- zinc-blende GaAs [F-43m], Zr on Ga's site, neutral, 1 unpaired electron: r2SCAN + T-matrix and Boltzmann transport (remark: this method missed its lab check; leaves out scattering by the defect's spin or reorientation) lattice thermal conductivity at 300 K for a defect concentration of 1 × 10¹⁷ cm⁻³ 41.9 W m⁻¹ K⁻¹, lattice component of the thermal conductivity at 300 K with 1 × 10¹⁸ defects per cm³ 39.2 W m⁻¹ K⁻¹, phononic thermal conductivity at 300 K with 1 × 10¹⁹ defects per cubic centimetre 30.6 W m⁻¹ K⁻¹, k_ph (300 K, defect conc. 1e20 cm⁻³) 16.0 W m⁻¹ K⁻¹, κ_ph (T = 300 K, n_def = 1 × 10²¹ cm⁻³) 5.73 W m⁻¹ K⁻¹
- diamond cubic Si [Fd-3m], interstitial Ru, neutral, 2 unpaired electrons, 1e20 defects/cm³: PBEsol (partly with r2SCAN force constants) + T-matrix and Boltzmann transport (remark: the same calculation in r2SCAN missed its lab check; leaves out scattering by the defect's spin or reorientation; from a small supercell, whose images affect the defect strongly) lattice thermal conductivity κ_L at 300 K with the defect modeled as a massless force-constant perturbation 101 W m⁻¹ K⁻¹
- c-diindium trioxide, calcium atom occupying an indium lattice site (Ca_In), indium site of C2 point symmetry, charge q = +1, scattering from mobile carriers omitted: PBEsol (partly with r2SCAN force constants) + T-matrix and Boltzmann transport (remark: the same calculation in r2SCAN missed its lab check on dopants that give free carriers; the defect's scattering is probably a little low) lattice thermal conductivity at 300 K for a defect concentration of 1 × 10¹⁷ cm⁻³ 12.8 W m⁻¹ K⁻¹, lattice component of the thermal conductivity at 300 K with 1 × 10¹⁸ defects per cm³ 12.8 W m⁻¹ K⁻¹, phononic thermal conductivity at 300 K with 1 × 10¹⁹ defects per cubic centimetre 12.5 W m⁻¹ K⁻¹, k_ph (300 K, defect conc. 1e20 cm⁻³) 10.7 W m⁻¹ K⁻¹, κ_ph (T = 300 K, n_def = 1 × 10²¹ cm⁻³) 6.09 W m⁻¹ K⁻¹
- sapphire (aluminum(III) oxide), cobalt interstitial defect (Co_i), defects with charge +1 and 2 unpaired electrons, no phonon scattering by free carriers, mean over crystal directions: PBEsol (partly with r2SCAN force constants) + T-matrix and Boltzmann transport (remark: the same calculation in r2SCAN missed its lab check on dopants that give free carriers; the defect's scattering is probably a little low; leaves out scattering by the defect's spin or reorientation) lattice thermal conductivity at 300 K for a defect concentration of 1 × 10¹⁷ cm⁻³ 36.4 W m⁻¹ K⁻¹, lattice component of the thermal conductivity at 300 K with 1 × 10¹⁸ defects per cm³ 36.3 W m⁻¹ K⁻¹, phononic thermal conductivity at 300 K with 1 × 10¹⁹ defects per cubic centimetre 35.1 W m⁻¹ K⁻¹, k_ph (300 K, defect conc. 1e20 cm⁻³) 28.0 W m⁻¹ K⁻¹, κ_ph (T = 300 K, n_def = 1 × 10²¹ cm⁻³) 14.6 W m⁻¹ K⁻¹
- 2H-aluminium nitride, zirconium atom occupying an aluminum lattice site (Zr_Al), defect conc. 1E20/cm3, q = -1, 2 unpaired e⁻, excl. free-carrier scattering: PBEsol (partly with r2SCAN force constants) + T-matrix and Boltzmann transport (remark: the same calculation in r2SCAN missed its lab check on dopants that give free carriers; the defect's scattering is probably a little low; leaves out scattering by the defect's spin or reorientation; from a small supercell, whose images affect the defect strongly) lattice thermal conductivity perpendicular to the c axis at 300 K 104 W m⁻¹ K⁻¹, κ_ph(300 K) along c 105 W m⁻¹ K⁻¹
- β-gallium sesquioxide [C2/m], aluminum interstitial defect (Al_i), charge state +3, free-carrier scattering neglected, defect concentration 1 × 10²⁰ cm⁻³, directionally averaged: HSE06 (partly with r2SCAN force constants) + T-matrix and Boltzmann transport (remark: the same calculation in r2SCAN missed its lab check on dopants that give free carriers; the defect's scattering is probably a little low) phonon thermal conductivity k_ph at 300 K for a Casimir length of 20 nm 4.20 W m⁻¹ K⁻¹, phonon thermal conductivity k_ph at 300 K for a Casimir length of 100 nm 6.05 W m⁻¹ K⁻¹, phonon thermal conductivity k_ph at 300 K for a Casimir length of 1000 nm 8.89 W m⁻¹ K⁻¹
- 3C-carborundum [F-43m], lead atom occupying a carbon lattice site (Pb_C), net charge: +3, unpaired electrons: 3, free-carrier scattering omitted: PBEsol (partly with r2SCAN force constants) + T-matrix and Boltzmann transport (remark: the same calculation in r2SCAN missed its lab check on dopants that give free carriers; the defect's scattering is probably a little low; leaves out scattering by the defect's spin or reorientation; from a small supercell, whose images affect the defect strongly) lattice thermal conductivity at 300 K for a defect concentration of 1 × 10¹⁷ cm⁻³ 479 W m⁻¹ K⁻¹, lattice component of the thermal conductivity at 300 K with 1 × 10¹⁸ defects per cm³ 460 W m⁻¹ K⁻¹, phononic thermal conductivity at 300 K with 1 × 10¹⁹ defects per cubic centimetre 354 W m⁻¹ K⁻¹, k_ph (300 K, defect conc. 1e20 cm⁻³) 139 W m⁻¹ K⁻¹
- monoclinic hafnium(IV) oxide [P2_1/c], arsenic interstitial defect (As_i), charge state +3, free-carrier scattering neglected, defect concentration 1 × 10²⁰ cm⁻³, directionally averaged: r2SCAN + T-matrix and Boltzmann transport (remark: this method missed its lab check on dopants that give free carriers; the defect's scattering is probably a little low; the host's anharmonic force constants fit less well than usual) lattice thermal conductivity κ_L at 300 K with the defect modeled as a massless force-constant perturbation 9.60 W m⁻¹ K⁻¹
- cubic aluminium antimonide [F-43m], hafnium atom occupying an aluminum lattice site (Hf_Al), defects of charge +1, ignoring scattering from mobile carriers: r2SCAN + T-matrix and Boltzmann transport (remark: this method missed its lab check on dopants that give free carriers; the defect's scattering is probably a little low) lattice thermal conductivity at 300 K for a defect concentration of 1 × 10¹⁷ cm⁻³ 62.5 W m⁻¹ K⁻¹, lattice component of the thermal conductivity at 300 K with 1 × 10¹⁸ defects per cm³ 59.7 W m⁻¹ K⁻¹, phononic thermal conductivity at 300 K with 1 × 10¹⁹ defects per cubic centimetre 45.3 W m⁻¹ K⁻¹, k_ph (300 K, defect conc. 1e20 cm⁻³) 20.0 W m⁻¹ K⁻¹, κ_ph (T = 300 K, n_def = 1 × 10²¹ cm⁻³) 6.32 W m⁻¹ K⁻¹
- zinc-blende Ge0.5Si0.5 [F-43m], chromium atom occupying a germanium lattice site (Cr_Ge), ordered structure, charge state -1, 3 unpaired electrons, free-carrier scattering neglected, defect concentration 1 × 10²⁰ cm⁻³: r2SCAN + T-matrix and Boltzmann transport (remark: this method missed its lab check on dopants that give free carriers; leaves out scattering by the defect's spin or reorientation; rough, as its electronic state depends on the k-points; the real, disordered material conducts heat much less well) κ_lat at 300 K with the defects modeled as pure mass disorder 114 W m⁻¹ K⁻¹, lattice thermal conductivity at 300 K with defect scattering from force-constant changes only 25.3 W m⁻¹ K⁻¹
- zinc-blende ZnSe, hydrogen atom occupying a selenium lattice site (H_Se), off-centre H configuration, q = +1, n_def = 1 × 10^20 cm^-3, phonon–electron scattering omitted: HSE06 (partly with r2SCAN force constants) + T-matrix and Boltzmann transport (remark: the same calculation in r2SCAN missed its lab check on dopants that give free carriers; the defect's scattering is probably a little low) lattice thermal conductivity at 300 K with defect scattering from force-constant changes only 9.11 W m⁻¹ K⁻¹
- zinc-blende InAs [F-43m], W on In's site, charge +1, 2 unpaired electrons, no free-carrier scattering, 1e20 defects/cm³: PBEsol (partly with r2SCAN force constants) + T-matrix and Boltzmann transport (remark: the same calculation in r2SCAN missed its lab check on dopants that give free carriers; the defect's scattering is probably a little low; leaves out scattering by the defect's spin or reorientation; the host's gap nearly or wholly closes in this functional) lattice thermal conductivity at 300 K with defect scattering from force-constant changes only 14.6 W m⁻¹ K⁻¹
- cubic magnesium monoxide [Fm-3m], phosphorus interstitial defect (P_i), defects of charge -1, ignoring scattering from mobile carriers: r2SCAN + T-matrix and Boltzmann transport (remark: this method missed its lab check on dopants that give free carriers; the defect's scattering is probably a little low) lattice thermal conductivity at 300 K for a defect concentration of 1 × 10¹⁷ cm⁻³ 53.7 W m⁻¹ K⁻¹, lattice component of the thermal conductivity at 300 K with 1 × 10¹⁸ defects per cm³ 53.2 W m⁻¹ K⁻¹, phononic thermal conductivity at 300 K with 1 × 10¹⁹ defects per cubic centimetre 49.0 W m⁻¹ K⁻¹, k_ph (300 K, defect conc. 1e20 cm⁻³) 31.0 W m⁻¹ K⁻¹, κ_ph (T = 300 K, n_def = 1 × 10²¹ cm⁻³) 11.3 W m⁻¹ K⁻¹
- cubic boron nitride [F-43m], magnesium interstitial defect (Mg_i), zero net charge: HSE06 (partly with r2SCAN force constants) + T-matrix and Boltzmann transport (remark: the same calculation in r2SCAN missed its lab check; rough, as it's largely extrapolated to long waves; from a small supercell, whose images affect the defect strongly) κ_ph (T = 300 K, n_def = 1 × 10²¹ cm⁻³) 91.1 W m⁻¹ K⁻¹
- cubic boron monoarsenide [F-43m], sodium atom occupying a boron lattice site (Na_B), q = -2, Na relaxed into a vacancy–Na_i-like complex, phonon–electron scattering omitted, n_def = 1 × 10^20 cm^-3: HSE06 (partly with r2SCAN force constants) + T-matrix and Boltzmann transport (remark: the same calculation in r2SCAN missed its lab check on dopants that give free carriers; from a small supercell, whose images affect the defect strongly; rough, as a distortion around the defect is nearly unstable) phonon thermal conductivity k_ph at 300 K for a Casimir length of 20 nm 15.4 W m⁻¹ K⁻¹, phonon thermal conductivity k_ph at 300 K for a Casimir length of 100 nm 31.5 W m⁻¹ K⁻¹, phonon thermal conductivity k_ph at 300 K for a Casimir length of 1000 nm 48.4 W m⁻¹ K⁻¹
- zinc-blende gallium monophosphide [F-43m], chromium atom occupying a gallium lattice site (Cr_Ga), net charge: -1, unpaired electrons: 4, free-carrier scattering omitted: HSE06 (partly with r2SCAN force constants) + T-matrix and Boltzmann transport (remark: the same calculation in r2SCAN missed its lab check on dopants that give free carriers; the defect's scattering is probably a little low; leaves out scattering by the defect's spin or reorientation; rough, as its electronic state depends on the k-points) lattice thermal conductivity at 300 K for a defect concentration of 1 × 10¹⁷ cm⁻³ 112 W m⁻¹ K⁻¹, lattice component of the thermal conductivity at 300 K with 1 × 10¹⁸ defects per cm³ 99.4 W m⁻¹ K⁻¹, phononic thermal conductivity at 300 K with 1 × 10¹⁹ defects per cubic centimetre 64.4 W m⁻¹ K⁻¹, k_ph (300 K, defect conc. 1e20 cm⁻³) 29.6 W m⁻¹ K⁻¹, κ_ph (T = 300 K, n_def = 1 × 10²¹ cm⁻³) 11.1 W m⁻¹ K⁻¹